Q: What does DFT (PBEsol) give for rhombohedral Na2TaNbO6 (R-3)?
A: The average volume per atom is 11.9 A^3/atom.

Q: What does r2SCAN meta-GGA give for tetragonal Ta2Mo2CN (I-4m2)?
A: The average volume per atom is 12.8 A^3/atom.

Q: What does r2SCAN meta-GGA give for orthorhombic ordered Sn0.5Si0.5 (Imm2)?
A: The average volume per atom is 28.6 A^3/atom.

Task: estimate the DFT (PBEsol) result for Na2Mg2SbP (Cm).
Answer: average volume per atom 27.9 A^3/atom